Computed values

| compound | space group | functional | remark | result |
|---|---|---|---|---|
| BaMgAg | P4/nmm | r2SCAN | without LO-TO splitting | highest zone-center phonon 203 cm⁻¹ |
| CaLaPt4 | F-43m | MS-B86bl | - | volume 19.1 Å³ per atom |